Simulation summary

Q: What does PBEsol give for BaSrMoWO8 (I-4)?
A: The hole mass (harmonic mean over directions) is 2.738 m_e.

Q: What does LDA (VWN) give for moschelite (HgI) (No. 139) (at 1 GPa)?
A: The hole mass (harmonic mean over directions) is 0.435 m_e.

Task: estimate the rev-vdW-DF2 result for BiBr3 (No. 182).
Answer: hole mass (harmonic mean over directions) 3.585 m_e

Q: What does LAK give for CrWO6 (No. 35) (remark: doubtful)?
A: The hole mass (harmonic mean over directions) is 1.845 m_e.

Task: estimate the PBEsol result for w-BN (+1.6% biaxial strain in the (11-20) plane, other dimensions held).
Answer: hole mass (harmonic mean over directions) 0.685 m_e, energy relative to the unstrained cell 9.304 meV/atom and mean in-plane stress, positive in tension 15.85 GPa

Task: estimate the PBE result for AlLa3O6 (No. 8).
Answer: hole mass (harmonic mean over directions) 2.304 m_e

Q: What does PBEsol give for YSc3Ga2N6 (P3m1) (remark: doubtful: the gap is so narrow that the bands may be inverted)?
A: The hole mass (harmonic mean over directions) is 0.500 m_e.

Q: What does PBEsol give for Al2AsSb (No. 31)?
A: The hole mass (harmonic mean over directions) is 0.331 m_e.

Task: estimate the PBEsol result for γ-P3N5 (+2.4% biaxial strain in the (001) plane).
Answer: hole mass (harmonic mean over directions) 0.936 m_e, energy relative to the unstrained cell 17.28 meV/atom and mean in-plane stress, positive in tension 12.21 GPa

Q: What does vdW-DF give for WSnO5 (No. 38) (remark: doubtful: the gap is so narrow that the bands may be inverted)?
A: The hole mass (harmonic mean over directions) is 2.041 m_e.

Q: What does LDA give for SbTaN2O (Fmmm)?
A: The hole mass (harmonic mean over directions) is 0.131 m_e.

Q: What does GLLB-SC give for a two-dimensional (2D) nanosheet of GeSb2Se2Te2?
A: The hole mass (harmonic mean over directions) is 0.521 m_e.

Task: estimate the PBEsol result for rock-salt RbBr (-1% uniaxial strain along [001]).
Answer: hole mass (harmonic mean over directions) 1.336 m_e, energy relative to the unstrained cell 0.440 meV/atom and uniaxial stress, positive in tension -0.347 GPa

Task: estimate the PBE result for GaAl2As3 (No. 119).
Answer: hole mass (harmonic mean over directions) 0.167 m_e

Task: estimate the PBEsol result for VGaO4 (No. 65) (at 15 GPa).
Answer: hole mass (harmonic mean over directions) 1.625 m_e

Q: What does PBE give for TiSiC2 (No. 160) (+1.6% uniaxial strain along [0001], other dimensions held)?
A: The hole mass (harmonic mean over directions) is 1.470 m_e, the energy relative to the unstrained cell is 3.268 meV/atom and the uniaxial stress, positive in tension is 5.562 GPa.

Task: estimate the SCAN result for Sn2AgIrHf2 (No. 160) (+0.8% uniaxial strain along [1-100]).
Answer: hole mass (harmonic mean over directions) 0.381 m_e

Q: What does PBE give for Cd2SSe (No. 6) (-1% uniaxial strain along [100])?
A: The hole mass (harmonic mean over directions) is 0.271 m_e.

Q: What does LDA (VWN) give for BiAlO3 (R3m) (+1.5% biaxial strain in the (0001) plane)?
A: The hole mass (harmonic mean over directions) is 1.661 m_e.

Task: estimate the LDA result for SnSi5C6 (C2) (at 15 GPa).
Answer: hole mass (harmonic mean over directions) 0.565 m_e

Q: What does PBEsol give for ZnMg5SSe5 (No. 6)?
A: The hole mass (harmonic mean over directions) is 0.480 m_e.

Task: estimate the LDA result for K2SeBr6 (No. 225) (+1% uniaxial strain along [110], other dimensions held) (remark: doubtful).
Answer: hole mass (harmonic mean over directions) 0.891 m_e

Task: estimate the PBE result for GaSc5N6 (No. 12) (remark: doubtful: the gap is so narrow that the bands may be inverted).
Answer: hole mass (harmonic mean over directions) 0.361 m_e

Task: estimate the PBEsol result for TiSi2O6 (No. 21) (-0.75% biaxial strain in the (100) plane).
Answer: hole mass (harmonic mean over directions) 2.103 m_e, energy relative to the unstrained cell 0.993 meV/atom and mean in-plane stress, positive in tension -1.151 GPa

Q: What does PBE give for GeSi2N4 (No. 6) (+1.5% biaxial strain in the (100) plane, other dimensions held)?
A: The hole mass (harmonic mean over directions) is 1.180 m_e, the energy relative to the unstrained cell is 7.734 meV/atom and the mean in-plane stress, positive in tension is 7.191 GPa.

Task: estimate the PBEsol result for Ti2CaSrO6 (No. 121) (remark: doubtful).
Answer: hole mass (harmonic mean over directions) 1.843 m_e

Task: estimate the rev-vdW-DF2 result for Mo2W2S3Te5 (No. 6) (remark: doubtful: the gap is so narrow that the bands may be inverted).
Answer: hole mass (harmonic mean over directions) 0.760 m_e

Q: What does PBE give for ZnCdSSe (No. 25) (at 1.5 GPa)?
A: The hole mass (harmonic mean over directions) is 0.267 m_e.

Task: estimate the GLLB-SC result for a sheet of Hf2ZrS6 (-0.75% biaxial strain in its plane).
Answer: hole mass (harmonic mean over directions) 0.293 m_e

Q: What does PBE give for Al2Au2Se3Te (No. 5) (remark: doubtful)?
A: The hole mass (harmonic mean over directions) is 0.383 m_e.

Q: What does PBEsol give for CaMgNH (I41md) (remark: doubtful)?
A: The hole mass (harmonic mean over directions) is 1.259 m_e.

Task: estimate the PBE+SOC result for LiRbH2 (No. 123).
Answer: hole mass (harmonic mean over directions) 0.725 m_e